DFT results

[DFT (r2SCAN)] NiIr3Si2 (P-4m2): least Grüneisen parameter of a zone-centre line above 50 cm⁻¹ = 1.43, highest zone-centre line's Grüneisen parameter = 1.94, highest zone-centre line's slope with pressure = 3.21 cm⁻¹ per GPa, highest vibration at Γ, without the longitudinal shift = 411 cm⁻¹, highest Raman-active line's slope with pressure = 3.21 cm⁻¹ per GPa, bulk modulus under hydrostatic pressure = 248 GPa